Computed values

formula; case; functional; remark; result
a-InGaZnO4 at a low density of 5.24 g/cm³; "O atom (bonded to 1 In and 2 Ga; 3.58 Å from the defect) at interstitial H (charge +1; as a hydroxyl; nearest metals In at 2.6 Å, Zn at 2.6 Å, Ga at 2.7 Å, In at 2.8 Å and Zn at 2.8 Å)"; r2SCAN; "not checked against measurements; a learned potential made the glass; without the cell's charged background, about 0.2 eV higher per unit of positive charge; with the core hole its sign may differ"; "O 1s binding energy shift without final-state effects, relative to the O average in the defect-free film 0.43 eV; O 1s binding energy shift in the initial-state approximation, relative to the same atom without the defect 0.37 eV"
amorphous HfO2 surface with an OH density of 6.7 nm⁻²; "reaction O-H* + HfCp(NMe2)3 → O-Hf(C5H5)(NMe2)2* + HNMe2 (HfCp(NMe2)3 = (cyclopentadienyl)tris(dimethylamido)hafnium) at a full inhibitor layer of aniline (bound by aniline + OH* → C6H6N* + H2O; 4.2 per nm²), cell footprint 1.19 nm²"; rev-vdW-DF2//r²SCAN+rVV10; "not checked against measurements; a surface atom is drawn up, over an unknown barrier; an unconfirmed saddle; one patch of a glass that a learned potential made"; "ΔE‡ relative to the separated reactants 1.65 eV; E_TS − E_IS, with the adsorbed state as initial state (IS) 2.30 eV; shift of the transition-state energy by the inhibitor, inhibited less uninhibited surface, each at its best site 3.05 eV"